compound  case  method  remark  result
the aqueous cleavage of the Zr-O bond of Zr(OH)3-OZr(OH)3 (a cluster model of ZrO2) by OH⁻  no further explicit waters, etchant at 1 mol/L, hydrolysis  ωB97M-V/C-PCM//B3LYP-D4  this method missed its lab check; the metal has fewer neighbors than in many solids, so may react far more easily than its film; the metal may hold too few waters; with so few waters the barrier may be far off; ωB97M-V's barriers on metals are below measured ones; forms with a further bridge, which can be much lower, were left out  Gibbs free energy barrier at 25 °C (largest rise from the reactants or any preceding minimum) 107.3 kJ mol⁻¹; decadic logarithm of the Eyring–Polanyi rate per bond in s⁻¹ at 25 °C with etchant at 1 mol dm⁻³ -6.0
the aqueous cleavage of the Al-As bond of AlCl2(H2O)-AsH2 (a cluster model of AlAs) by HBr  3 further explicit waters, etchant at 1 mol/L, its parts already together, direct path with no adduct  LC-ωPBE-D3(BJ)/SMD//B3LYP-D4  this method missed its lab check; another path, with a much lower barrier, may be taken instead; the metal has fewer neighbors than in many solids, so may react far more easily than its film; the metal may hold too few waters; ωB97M-V's barriers on metals are below measured ones  Gibbs free energy barrier at 25 °C (largest rise from the reactants or any preceding minimum) 48.0 kJ mol⁻¹; log10 of the Eyring rate constant per bond (s⁻¹) at 25 °C and 1 M preassociated etchant 4.4